First-principles data

At the r2SCAN-D4//PBE0-D3(BJ) level, the gas-phase reaction Ir(thd)(cod) + H2 → IrH(cod) + Hthd (cod: 1,5-cyclooctadiene, thd: 2,2,6,6-tetramethyl-3,5-heptanedionato) (remark: not checked against measurements) shows a ΔH_298K for the reaction of 194.2 kJ/mol.
At the r2SCAN-D4//ωB97X-D3(BJ) level, the gas-phase reaction Ru(cyclo[CHCHCHCHN])(EtCp) + SiH(NH2)3 → RuH(cyclo[CHCHCHCHN]) + Si(NH2)3(cyclo[C(CH2CH3)CHCHCHCH]) (second reactant: a molecular model of a hydride on nitride; surface modeled: silicon nitride) (remark: not checked against measurements) shows a 298 K reaction enthalpy of 344.1 kJ/mol.
At the ωB97M(2)//PBE0-D3(BJ) level, the gas-phase reaction Mo(thd)3 + NH3 → Mo(NH2)(thd)2 + Hthd (thd: 2,2,6,6-tetramethyl-3,5-heptanedionato) (remark: not checked against measurements) shows a ΔH_298K for the reaction of 176.3 kJ/mol.
At the PBE0-D3(BJ) level, the gas-phase reaction Al(C2H5)2I → Al(C2H5)I + C2H5 (remark: not checked against measurements) shows a ΔH_298K of reaction of 298.9 kJ/mol and an entropy change of the reaction at 298 K and 1 bar of 203 J/(mol K).
According to r2SCAN-D4//ωB97X-D3(BJ), the gas-phase silylation Cu(hfac)(vtms) + SiH4 → Cu(SiH3)(vtms) + Hhfac (Hhfac: hexafluoroacetylacetone (enol), hfac: hexafluoroacetylacetonate, vtms: vinyltrimethylsilane, SiC5H12) (remark: not checked against measurements) has a 298 K reaction enthalpy of 159.0 kJ/mol.
According to PBE0-D3(BJ)//ωB97X-D3(BJ), the gas-phase abstraction Rh(Me-amd)(CO)2 + OH → Rh(CH3NC(CH2)NCH3)(CO)2 + H2O (Me-amd: N,N'-dimethylacetamidinate) (remark: the same calculation in ωB97M-V missed its lab check on transition metals' reaction enthalpies) has a 298 K reaction enthalpy of -90.5 kJ/mol.
According to PBE0-D3(BJ)//ωB97X-D3(BJ), the oxidative addition reaction Ru(dmbd)(CO)2 + CH4 → RuH(dmbd)(CH3)(CO)2 in the gas phase (dmbd: 2,3-dimethylbutadiene) (remark: the same calculation in ωB97M-V missed its lab check on transition metals' reaction enthalpies; a species has a lower, rearranged form; the path may end in a higher isomer of the product) has a 298 K reaction enthalpy of 35.1 kJ/mol.
At the PW6B95-D3(BJ)//ωB97X-D3(BJ) level, the gas-phase protolysis MoCp(CO)2(NO) + CH3OH → Mo(CH3O)(CO)2(NO) + CpH (remark: the same calculation in ωB97M-V missed its lab check on transition metals' reaction enthalpies) shows a 298 K reaction enthalpy of 139.4 kJ/mol.
At the r2SCAN-D4//PBE0-D3(BJ) level, the gas-phase reaction Al(C2H5)2(dmap) → Al(C2H5)2 + dmap (dmap: 1-dimethylamino-2-propoxide) (remark: not checked against measurements) shows a ΔH_298K of reaction of 528.1 kJ/mol.
At the PBE0-D3(BJ) level, the gas-phase reaction BH2I → BH2 + I (remark: not checked against measurements) shows a ΔH_298K of reaction of 359.5 kJ/mol and an entropy change of the reaction at 298 K and 1 bar of 121 J/(mol K).
According to PBE0-D3(BJ), the gas-phase reaction AlH2(hmds) → AlH + SiMe3(NHSiMe3) (hmds: bis(trimethylsilyl)amido) (remark: not checked against measurements) has a ΔH_298K for the reaction of 215.1 kJ/mol and a ΔrS(298 K, 1 bar) of 153 J/(mol K).
According to PW6B95-D3(BJ)//ωB97X-D3(BJ), the ligand-exchange pathway from TaBr5 + Al(CH3)2Cl to TaBr4Cl + Al(CH3)2Br in the gas phase (remark: not checked against measurements) has a 298 K reaction enthalpy of -0.3 kJ/mol.